DFT results

harmonic transition-state theory on RPBE//rev-vdW-DF2 predicts that the decomposition of surface-bound CH3CHC to surface-bound CH2CHC and hydrogen adatom on Co(0001) has a log₁₀ of the forward rate constant k_f (s⁻¹) at 200 °C of 2.0, a log₁₀ of the forward rate constant k_f (s⁻¹) at 300 °C of 3.9, a log₁₀ of the forward rate constant k_f (s⁻¹) at 400 °C of 5.2 and a log10(k_rev/s⁻¹) at 300 °C, per site at unit coverages of 6.6.
r2SCAN+rVV10//rev-vdW-DF2 gives the surface reaction CH2CC_ads → CH2C_ads + C_ads at the Al-terminated (110) surface of Al3Ti (remark: not checked against measurements) a ΔE_r (each adsorbed species calculated separately) of 0.52 eV.